{"compound": "tetragonal Al1 Ti2 W1", "space_group": "P4/mmm", "method": "r2SCAN", "electrical resistivity at 300 K [micro-ohm cm]": 25.2}
{"compound": "tetragonal Ca1 Pd2 Ti1", "space_group": "P4/mmm", "method": "r2SCAN", "electrical resistivity at 300 K [micro-ohm cm]": 21.8}
{"compound": "tetragonal Al5 Ir1 Ni2 Ru2", "space_group": "P4mm", "system": "uniaxial strain ∥ [100]: +3%, transverse dimensions constant", "method": "PBEsol", "electrical resistivity at 300 K [micro-ohm cm]": 14.0}
{"compound": "tetragonal Cd1 Si1 Sr1", "space_group": "I4̄m2", "method": "r2SCAN", "electrical resistivity at 300 K [micro-ohm cm]": 66.2}
{"compound": "tetragonal Ge2 Ni1 Sn1 Sr1", "space_group": "I4mm", "method": "r2SCAN", "electrical resistivity at 300 K [micro-ohm cm]": 18.3}
{"compound": "Ti3MoGe2", "space_group": "P-3m1", "method": "r2SCAN", "electrical resistivity at 300 K [micro-ohm cm]": 65.0}
{"compound": "LaTiPt2Ge2", "space_group": "P-3m1", "method": "PBEsol", "remark": "doubtful", "electrical resistivity at 300 K [micro-ohm cm]": 53.5}
{"compound": "rhombohedral Al3 Pt1 Ta2", "space_group": "R3̄m", "method": "PBEsol", "electrical resistivity at 300 K [micro-ohm cm]": 19.6}
{"compound": "MoSi2-type Ti2Pd", "space_group": "I4/mmm", "method": "r2SCAN", "electrical resistivity at 300 K [micro-ohm cm]": 15.4}
{"compound": "cubic Ag1 Zn1 Zr6", "space_group": "Pm3̄", "method": "PBEsol", "electrical resistivity at 300 K [micro-ohm cm]": 64.3}
{"compound": "tetragonal Ba2 Pd1 Sr2", "space_group": "P4/mmm", "method": "r2SCAN", "electrical resistivity at 300 K [micro-ohm cm]": 35.4}
{"compound": "tetragonal Sc3 Ti1 Zn4", "space_group": "P4/mmm", "method": "r2SCAN", "electrical resistivity at 300 K [micro-ohm cm]": 43.6}
{"compound": "V4ZnCuC2", "space_group": "P-6m2", "method": "PBEsol", "electrical resistivity at 300 K [micro-ohm cm]": 50.4}
{"compound": "orthorhombic Si2 Ta3 Ti1", "space_group": "Fmm2", "method": "r2SCAN", "electrical resistivity at 300 K [micro-ohm cm]": 34.7}
{"compound": "Ti2PtAl5", "space_group": "Cmmm", "method": "PBEsol", "electrical resistivity at 300 K [micro-ohm cm]": 15.4}
{"compound": "cubic Mo1 Ta1 W2", "space_group": "Fm3̄m", "system": "at the lattice parameters of TaNbW₂", "method": "PBEsol", "electrical resistivity at 300 K [micro-ohm cm]": 5.6}
{"compound": "trigonal As1 B4 N3", "space_group": "P3m1", "system": "+2.4% biaxial strain in (0001), no Poisson relaxation", "method": "PBEsol", "electrical resistivity at 300 K [micro-ohm cm]": 70.3}
{"compound": "hexagonal Ge1 La1 Pd1", "space_group": "P6₃/mmc", "method": "PBEsol", "remark": "doubtful", "electrical resistivity at 300 K [micro-ohm cm]": 111.8}
{"compound": "Y2CuPd", "space_group": "Fm-3m", "method": "PBEsol", "electrical resistivity at 300 K [micro-ohm cm]": 21.0}
{"compound": "trigonal C2 Hf1 N2 V3", "space_group": "P3m1", "method": "r2SCAN", "remark": "doubtful", "electrical resistivity at 300 K [micro-ohm cm]": 81.0}
{"compound": "rhombohedral Ni1 Sc2 Zn3", "space_group": "R3̄m", "method": "r2SCAN", "electrical resistivity at 300 K [micro-ohm cm]": 25.3}
{"compound": "hexagonal Cu5 Ni1", "space_group": "P6̄m2", "method": "PBEsol", "electrical resistivity at 300 K [micro-ohm cm]": 2.9}
{"compound": "SrPt2SiAl", "space_group": "I-4m2", "method": "PBEsol", "electrical resistivity at 300 K [micro-ohm cm]": 16.8}
{"compound": "tetragonal Ir1 Sc2 Sn1", "space_group": "P4/mmm", "method": "r2SCAN", "electrical resistivity at 300 K [micro-ohm cm]": 29.6}
{"compound": "orthorhombic B2 Hf1 Ta1", "space_group": "Amm2", "method": "r2SCAN", "electrical resistivity at 300 K [micro-ohm cm]": 12.6}
{"compound": "trigonal C6 Si4 Ta1 Ti1", "space_group": "P3m1", "system": "+2.4% biaxial strain in (101̄0), no Poisson relaxation", "method": "PBEsol", "remark": "doubtful", "electrical resistivity at 300 K [micro-ohm cm]": 155.0}
{"compound": "tetragonal Cu1 Ir1", "space_group": "P4/nmm", "method": "r2SCAN", "electrical resistivity at 300 K [micro-ohm cm]": 14.9}
{"compound": "rhombohedral In1 Pd1", "space_group": "R3̄m", "method": "r2SCAN", "electrical resistivity at 300 K [micro-ohm cm]": 10.8}
{"compound": "hexagonal Ba1 Ga1 Pt1", "space_group": "P6₃/mmc", "method": "PBEsol", "electrical resistivity at 300 K [micro-ohm cm]": 32.0}
{"compound": "tetragonal B1 Co1 Zn1", "space_group": "P4/nmm", "method": "r2SCAN", "electrical resistivity at 300 K [micro-ohm cm]": 15.0}
{"compound": "AgCu4Sn", "space_group": "F-43m", "method": "r2SCAN", "electrical resistivity at 300 K [micro-ohm cm]": 12.0}
{"compound": "trigonal Co2 P2 Ti1", "space_group": "P3̄m1", "method": "PBEsol", "electrical resistivity at 300 K [micro-ohm cm]": 30.0}